## pristine TiN(100), inhibitor layer of 1-hexene (bound by BuCHCH2 → C6H11* + ½ H2), 1.78 nm² cell, 0.6 molecules per nm²
r2SCAN+rVV10 results
remark: this layer may not form
E$_{vac}$ − E$_{F}$: 2.91 eV

## clean (10$\bar{1}$0) surface of ruthenium, inhibitor layer of aniline (bound by aniline → C6H6N* + ½ H2), 0.92 nm² cell, 1.1 molecules per nm²
r2SCAN+rVV10 results
remark: this form may be reached only by further steps
E$_{vac}$ − E$_{F}$: 3.82 eV

## bare W(110), inhibitor layer of benzenethiol (bound by PhSH → C6H5S* + ½ H2), 1.48 nm² cell, 0.7 molecules per nm²
r2SCAN+rVV10 results
E$_{vac}$ − E$_{F}$: 4.34 eV

## clean (111) surface of copper, inhibitor layer of dichlorodimethylsilane (bound by SiMe2Cl2 → SiC2H6Cl* + Cl*), 1.48 nm² cell, 0.7 molecules per nm²
r2SCAN+rVV10 results
remark: this layer may not form
E$_{vac}$ − E$_{F}$: 4.68 eV